{"compound": "F adlayer on the mixed Co/Si-terminated CoSi2(110) surface", "system": "in-plane cell area 1.21 nm²", "method": "RPBE//rev-vdW-DF2", "remark": "not checked against measurements; the surface itself rearranges; lies above a mixture of thinner and denser layers in rev-vdW-DF2; may be far too high, as forms that rebuild the surface were set aside", "E_f per adsorbate at 14.0 nm⁻² (average, referenced to F2(g)) [eV]": -3.30}
{"compound": "hydroxylated α-Al2O3 (0001) facet with bridge-bonded OH at a surface concentration of 15.3/nm²", "system": "C atom (in C3H9Si; bonded to 3 H and Si; one of 3 alike) of the adsorbed product of the step O-H* + SiMe3Cl → O-SiMe3* + HCl, surface coverage 0.73 nm⁻²", "method": "r2SCAN on r2SCAN+rVV10 geometries", "remark": "the product may have lower forms", "Bader atomic charge q(C) in the electronic ground state [e]": -0.71, "net Bader charge of the core-ionized carbon atom, core-hole charge included [e]": -1.39, "gain in QTAIM electron population of the adsorbate due to the core hole (exaggerates the charge transfer)": 0.10, "spread of initial-state C 1s binding-energy shifts over like sites (maximum minus minimum) [eV]": 0.37}